DFT results

DD-PBE0 on HSE06 geometries gives a Cu(Ti) center in anatase TiO2 (charge -2, spin 1/2, about C2v symmetry, nucleus: Ti with 6 O at 1.83 to 2.02 Å, 2.99 Å from the atom with the most spin, mean of 4 alike) (remark: not checked against measurements) a C_Q(⁴⁷Ti) of -12.8 MHz.